{"compound": "InBAsP", "space_group": "I2₁2₁2₁, No. 24", "method": "MACE-MPA-0 (machine-learned potential)", "enthalpy of formation [eV/atom]": 0.07}
{"compound": "ordered ZnSe₀.₂₅S₀.₇₅", "space_group": "P4̄3m, No. 215", "method": "SCAN", "enthalpy of formation [eV/atom]": -0.93}
{"compound": "ZnCd3Te2Se2", "space_group": "Fmm2", "method": "r²SCAN", "enthalpy of formation [eV/atom]": -0.65}
{"compound": "TlBiS₂ (thallium bismuth sulfide)", "space_group": "R3̄m, No. 166", "method": "PBEsol", "enthalpy of formation [eV/atom]": -0.43}
{"compound": "KLi₄NbO₅", "space_group": "P1̄, No. 2", "method": "SevenNet-0 (machine-learned potential)", "enthalpy of formation [eV/atom]": -2.21}
{"compound": "ordered Sn₀.₅Si₀.₂₅Ge₀.₂₅O₂", "space_group": "Immm, No. 71", "method": "LDA", "remark": "doubtful: it includes the strain energy of another functional's geometry", "enthalpy of formation [eV/atom]": -2.09}
{"compound": "ordered In₀.₈Ga₀.₂P", "space_group": "Imm2, No. 44", "method": "PBEsol", "enthalpy of formation [eV/atom]": -0.23}
{"compound": "GeHfO₄", "space_group": "P6₃mc, No. 186", "method": "SCAN", "remark": "doubtful: it includes the strain energy of another functional's geometry", "enthalpy of formation [eV/atom]": -2.66}
{"compound": "ZrSeTe", "space_group": "R3m, No. 160", "system": "sheet, 1 layer thick", "method": "rSCAN", "remark": "doubtful: it includes the strain energy of another functional's geometry", "enthalpy of formation [eV/atom]": -1.17}
{"compound": "InGaAlSb3", "space_group": "Imm2", "method": "PET-MAD-S 1.6+D3(BJ) (machine-learned potential)", "enthalpy of formation [eV/atom]": -0.20}
{"compound": "TlGaTeS", "space_group": "R3m, No. 160", "method": "PBEsol+D3(BJ)-ATM", "enthalpy of formation [eV/atom]": -0.20}
{"compound": "Sn₃Se₂S₄", "space_group": "P1̄, No. 2", "method": "LDA", "enthalpy of formation [eV/atom]": -0.47}
{"compound": "Hf₃CN₂", "space_group": "P2/m, No. 10", "method": "PBEsol", "enthalpy of formation [eV/atom]": -1.72}
{"compound": "Al5GaN4P2", "space_group": "P31m", "method": "PET-OMat-S (machine-learned potential)", "enthalpy of formation [eV/atom]": -0.81}
{"compound": "Na₅Li₃HfO₆", "space_group": "R3, No. 146", "method": "SevenNet-0 (machine-learned potential)", "enthalpy of formation [eV/atom]": -1.94}
{"compound": "LiAg₂", "space_group": "P3̄m1, No. 164", "method": "SCAN", "enthalpy of formation [eV/atom]": -0.12}
{"compound": "YScNb₂O₈", "space_group": "P2, No. 3", "method": "PBEsol", "enthalpy of formation [eV/atom]": -3.20}
{"compound": "C54-titanium disilicide", "method": "r²SCAN", "enthalpy of formation [eV/atom]": -0.53, "measured": "formation enthalpy -42.9 kcal/mol (orthorhombic)"}
{"compound": "TaW₂", "space_group": "Fmmm, No. 69", "method": "PBE", "enthalpy of formation [eV/atom]": -0.07}
{"compound": "ordered W₀.₅Mo₀.₅S₂", "space_group": "Cm, No. 8", "method": "LDA", "remark": "doubtful: it includes the strain energy of another functional's geometry", "enthalpy of formation [eV/atom]": -1.07}
{"compound": "GeSiN₂O", "space_group": "Cm, No. 8", "method": "PBEsol+D3(BJ)", "enthalpy of formation [eV/atom]": -1.25}
{"compound": "InTe (indium monotelluride)", "space_group": "R3m, No. 160", "method": "PET-OMAD-S (machine-learned potential)", "remark": "doubtful: it includes the strain energy of another functional's geometry", "enthalpy of formation [eV/atom]": -0.28, "measured": "InTe (I4/mcm): formation enthalpy -17.2 kcal/mol (298 K)"}
{"compound": "La2Y2ScAl3O12", "space_group": "P-4", "method": "PBEsol", "enthalpy of formation [eV/atom]": -3.42}
{"compound": "Ba₄AlFeNb₂O₁₂", "space_group": "Amm2, No. 38", "method": "PBE", "enthalpy of formation [eV/atom]": -2.72}
{"compound": "HfZr₂S₆", "space_group": "P3̄m1, No. 164", "method": "PET-MAD-S 1.6 (machine-learned potential)", "enthalpy of formation [eV/atom]": -1.54}
{"compound": "Rb₂N₂O₃Se₃", "space_group": "Pm, No. 6", "method": "PBEsol", "enthalpy of formation [eV/atom]": -0.50}
{"compound": "ScNbS4", "space_group": "P2/m", "system": "sheet, 1 layer", "method": "optB88-vdW", "enthalpy of formation [eV/atom]": -1.50}
{"compound": "La₂GaAl₂As", "space_group": "Imm2, No. 44", "method": "PBE", "remark": "doubtful: it includes the strain energy of another functional's geometry", "enthalpy of formation [eV/atom]": -0.74}
{"compound": "WAsI", "space_group": "Pm, No. 6", "method": "rev-vdW-DF2", "enthalpy of formation [eV/atom]": 0.13}
{"compound": "TiSiO₄ (titanium orthosilicate)", "space_group": "P2/c, No. 13", "method": "SevenNet-0 (machine-learned potential)", "enthalpy of formation [eV/atom]": -2.80}
{"compound": "BiSb₃Se₄Te₂", "system": "sheet", "method": "WC", "remark": "doubtful: it includes the strain energy of another functional's geometry", "enthalpy of formation [eV/atom]": -0.21}
{"compound": "ordered PtGe₀.₅Si₀.₅", "space_group": "Pmc2₁, No. 26", "method": "PBE", "remark": "doubtful: it includes the strain energy of another functional's geometry", "enthalpy of formation [eV/atom]": -0.50}